First-principles data

Crystal	Space group	System	Method	Remark	Result
Σ35 (513)[11-2] symmetric tilt grain boundary in fcc Cu	-	elongated perpendicular to the interface at 0 K, in-plane lattice constrained, 40-site bicrystal, least width 4.4 Å, interfaces separated by 12 Å, 450 eV cutoff	RPBE	not checked against measurements; a rearranged structure's, as its atoms slid first; usually a few % past an instability	ideal tensile strength (maximum normal stress) 14.0 GPa
second transition state in the aqueous cleavage of the Si-O bond of Si((CH2)3NH2)(OH)2-OSiH3 (a cluster model of a low-k film or a silane's monolayer) by H3PO4	-	3 further explicit waters, etchant at 1 mol/L, associative path; at this point: Si-O breaks and H transfer	B3LYP-D4/C-PCM	-	interatomic distance r(Si-O) for the bond to the departing group 1.937 Å; magnitude of the imaginary frequency ν‡ 772 cm⁻¹
substitutional Mo on the Ta site 0.9 Å below the N-terminated ε-TaN(10-11) surface	-	-	rev-vdW-DF2	-	z(Mo) − z(top atoms of clean surface) -0.95 Å; Mo off-centering distance 0.07 Å; Mo–N nearest-neighbour distance 1.95 Å; Mo–Ta nearest-neighbour distance 2.77 Å; partial charge on Mo from Bader analysis 0.99 e; largest shift in a host atom's position 0.08 Å
monoclinic HfO2	-	Ba_Hf–Al_Hf, lowest formation energy configuration for each q	HSE06	not checked against measurements	lowest diagonal component of the elastic dipole tensor in its principal axes, for charge state -3 and a Fermi level at the valence band edge (positive if it swells the crystal) 7.7 eV; second-largest principal value of the elastic dipole tensor P_ij at q = -3 with the Fermi level at the valence band edge (positive sign for expansion) 15.0 eV; largest principal value of the elastic dipole tensor in charge state -3 with the Fermi level at the VBM (positive for lattice expansion) 37.4 eV
Si	Fd-3m	Ta on Si's site at the 90° Shockley partial, Burgers vector 1/6⟨112⟩, line along ⟨110⟩, glide plane (111), core structure: glide set, with the double-period reconstruction, one defect per 15.4 Å of line	HSE06 on r2SCAN geometries	the same calculation in r2SCAN missed its lab check	E_b to the dislocation (q = 0, E_b > 0 attractive) 1.39 eV; E_b to the dislocation (q = +1, E_b > 0 attractive) 1.37 eV; E_b to the dislocation (q = -1, E_b > 0 attractive) 1.42 eV
4H-SiC	P63mc	S on Si's site, 4H polytype, charge -1, spin 1/2, on the quasi-cubic site of Si, about Cs symmetry, nucleus: C with 1 S at 1.87 Å and 3 Si at 1.88 Å, 3.27 Å from the atom with the most spin	DD-PBE0 on HSE06 geometries	-	integrated spin magnetization in the atom's Voronoi volume 0.127 electrons
one Se atom on freestanding graphene bearing a divacancy whose 4 pore-rim carbon atoms have been exchanged for O	-	-	rev-vdW-DF2 on r2SCAN+rVV10 geometries	r2SCAN+rVV10 missed the one such barrier measured; bonds of the sheet break open; the atom probably desorbs more easily than it passes; partly strain, at r2SCAN+rVV10's lattice constant	E_a for sheet penetration from the landing site 2.07 eV
hydroxylated m-ZrO2(-111) with 4.5 bridging OH groups per nm²	-	reaction O-Zr(C5H5)(NMe2)2* + OH → O-Zr(C5H5)(NMe2)(OH)* + NMe2 (ligand's substitution by a radical; following O-H* + ZrCp(NMe2)3 → O-Zr(C5H5)(NMe2)2* + HNMe2; the grafted Zr is bonded to two O of the surface), lateral cell area of 1.33 nm²	rev-vdW-DF2//r2SCAN+rVV10	not checked against measurements	reaction energy with both reactants and products at infinite separation -2.25 eV
reaction Ir(EtCp)(chd)* → Ir(cyclo[C(CHCH3)CHCHCHCH])(chd)* + H* on Ir(211) precovered with 7.7 CO per nm²	-	1.82 nm² cell, chd: 1,3-cyclohexadiene	rev-vdW-DF2	this method missed its lab check on clean surfaces' barriers; the barrier may be far too high, as the path may not begin at the reactant's lowest pose	transition-state energy referenced to the vapour-phase reactant -0.95 eV
SnF4(001)	-	ligand transfer F* + BCl3 → Cl* + BFCl2, which hands Cl to a top Sn atom (originally bonded to 6 F; already with 2 Cl in place of as many F), 1.65 nm² cell	rev-vdW-DF2//r2SCAN+rVV10	r2SCAN+rVV10 missed its lab check on barriers; includes a rearrangement after desorption	overall barrier including desorption (largest rise from any state to a later one) 0.46 eV
gas-phase ion-pair formation e⁻ + Co(NH2)(chd) → Co(chd)⁺ + NH2⁻ + e⁻	-	chd: 1,3-cyclohexadiene	CCSD(T)//ωB97X-D3(BJ)	not checked against measurements; a ground state's spin is unsure; spin-contaminated	thermodynamic threshold (T = 0 K) 8.67 eV
the gas-phase ligand exchange NbH3F2 + BH3 → NbH4F + BH2F	-	-	collision-limit rate theory on CCSD(T)//ωB97X-D3(BJ)	not checked against measurements; no saddle was found, and the real rate may be far lower; one step's saddle wasn't found in DFT; the pair may be trapped as a complex	upper bound on log10(k_∞/cm³ molecule⁻¹ s⁻¹) at 100 °C -19.9; upper bound on log10(k_∞/cm³ molecule⁻¹ s⁻¹) at 200 °C -17.4; upper bound on log10(k_∞/cm³ molecule⁻¹ s⁻¹) at 300 °C -15.7; upper bound on log10(k_∞/cm³ molecule⁻¹ s⁻¹) at 400 °C -14.5
amorphous oxide with a metal composition of In:Ga:Zn = 2:1:3	-	O atom (bonded to 4 Zn; 3.80 Å from the defect) at interstitial H (charge +1; as a hydroxyl; nearest metals Ga at 2.4 Å, In at 2.5 Å, Zn at 2.6 Å, Zn at 2.7 Å and In at 3.2 Å)	r2SCAN	not checked against measurements; a learned potential made the glass; includes a lasting rearrangement of the glass; without the cell's charged background, about 0.2 eV higher per unit of positive charge; with the core hole its sign may differ	initial-state O 1s binding energy relative to the average for oxygen in the defect-free film -0.08 eV; initial-state ΔBE(O 1s) vs. the same atom without the defect 0.04 eV
Si0.5Ge0.5(100)-(2×1), with one Cl on each dimer atom	-	etch step (*GeCl)(*Si)2SiCl + H(g) → Si-H-Si, with the radical bridging the two atoms whose bond has parted (H• breaking the Si-Si back bond), at a site where one Si atom starts bonded to Cl at 2.05, Si at 2.35, Si at 2.36, Ge at 2.47 Å, 1.22 nm² cell	rev-vdW-DF2//r2SCAN+rVV10	not checked against measurements; one random arrangement of the alloy; the product isn't quite the equation's	E_rxn at the lowest-energy site found, separated reactants → product -1.07 eV
a single Co adatom at a close-packed step of V(110)	-	-	transition-state theory on PBEsol	the same calculation in r2SCAN+rVV10 missed its lab check on barriers; the adatom is metastable, as it's lower once it enters or rearranges the surface; functionals disagree on its spin; the prefactor is assumed, and may be tenfold off	k_ex,down per path (T = 25 °C) 3e+08 s⁻¹; k_ex,down per path (T = 100 °C) 1.8e+09 s⁻¹; k_ex,down per path (T = 250 °C) 1.4e+10 s⁻¹; k_ex,down per path (T = 400 °C) 4.3e+10 s⁻¹
MoCl5 on Si-terminated tetragonal MoSi2(112) with 6.5 CH3 nm⁻² preadsorbed	-	lateral cell area: 1.24 nm²	rev-vdW-DF2	the surface itself rearranges; includes a transfer of charge that depends on the cell, and is probably overstated; it may split as it lands; the layer has a lower arrangement that the search missed; may include a further rebuilding of the surface	longest Mo-Cl bond length in the adsorbate 2.46 Å
amorphous In-Ga-Zn oxide (In:Ga:Zn = 1:4:1)	-	In atom (bonded to 6 O; 3.61 Å from the defect) at an O vacancy with one H 3.1 Å away (charge -1; as H on metal; the missing O was bonded to 3 Ga; the metals nearest to the vacant site are Ga at 1.6 Å, Ga at 2.3 Å, Ga at 2.6 Å, Ga at 3.0 Å and Zn at 3.2 Å)	LAK on r2SCAN geometries	such values missed their lab check, which had only other elements; a learned potential made the glass; it may ionize in a larger cell; metals trap two of the electrons, and in HSE06 such forms are almost never as stable as charge +1; includes a lasting rearrangement of the glass; the sign means little, as η is near 1	¹¹⁵In quadrupolar coupling constant C_Q -133 MHz
TiSi2(131) (C54 structure) with mixed Si/Ti termination and subsurface interstitial N	-	axes a < b < c, the most weakly bound atom of an adsorbed layer of 5.4 N atoms/nm² (4 per cell), with the others left on the surface, most stable site 2.15 to 4.3 Å deep	BEEF-vdW on rescaled rev-vdW-DF2 geometries	the same calculation in rev-vdW-DF2 missed its lab check on pure metals	energy referenced to nitrogen adsorbed on the surface 1.86 eV
reaction producing Sc(OH)2(NH2)(H2O) plus ScF2(OH)(H2O) from Sc(OH)2(NHScF2(H2O))(H2O) and H2O in aqueous medium	-	undissociated species, c = 1 mol/L, pure H2O as implicit solvent only	PBE0-D3(BJ)/SMD//B3LYP-D4	checked against only a few measurements	ΔG of reaction (25 °C) -43.7 kJ/mol
a bilayer of GaSe-type In2SeTe (Se-In-In-Te from the bottom) in AbbA CbbC stacking	-	sites lettered from the bottom, anions in capitals	rev-vdW-DF2	not checked against measurements	valence-band maximum (VBM) vs. vacuum above the slab -5.249 eV; CBM energy referenced to the top-surface vacuum level -4.567 eV
decomposition of Si3H8* to SiH3SiH2SiH2* + H* over Ni/Si-terminated NiSi(111) in the presence of coadsorbed CH2CHCH2 (1.7 nm⁻²)	-	lateral cell area: 1.16 nm²	RPBE//rev-vdW-DF2	the saddle has no imaginary mode on a rigid slab; the saddle is mainly another motion than the bond's breaking; it binds differently on the clean surface	transition-state destabilisation relative to the clean surface, both energies referenced to the gas (positive = less stable) 0.17 eV
a-SnO2	-	reaction Sn-O + H2O → Sn-OH + H-O of one molecule with one Sn-O bond, for one representative 2.05 Å Sn–O bond, attacked Sn coordinated by 6 O, leaving O by 3 Sn, at 102° and 130° to the breaking bond	r2SCAN on r2SCAN+rVV10 geometries	not checked against measurements; a learned potential made the glass; other bonds change too; the search is unsure in glasses with a metal; includes a lasting rearrangement of the glass	energy of the pre-reaction complex relative to the gas-phase molecule and the bare glass 1.58 eV
SiH(NMe2)3 adsorbed on hydroxylated bixbyite In2O3(111), with 3.4 bridging OH per nm²	-	not dissociated, surface concentration 0.56E14 cm-2	r2SCAN+rVV10 in VASP	not checked against measurements; at best metastable, as a reacted form is lower in r2SCAN+rVV10	adsorption energy, negative when adsorption is favourable -1.25 eV
Cl-elimination step cyclo[C(CH2CH3)(SiCl2)CHCHCHCH]* → cyclo[C(CH2CH3)(SiCl)CHCHCHCH]* + Cl* on a CoSi2(110) slab with Co/Si termination	-	-	optB88-vdW//rev-vdW-DF2	not checked against measurements	reaction energy at infinite separation of the adsorbed species -0.19 eV